a Si dangling bond (backed by three C) near the interface of Al2O3 on 4H-SiC(0001), 0.9 Å into the 4H-SiC from interface 1, the Si face, (0001), of 4H-SiC against Al2O3, total charge +1, reaction: Si-H → bare Si + H in a nearby bond
functional: r2SCAN
remark: one path at one site in one model; the end is hardly a minimum; the same calculation in HSE06 missed its lab check
energy of the final state relative to the neutral passivated site alone and a hole at the valence edge of 4H-SiC: 2.47 eV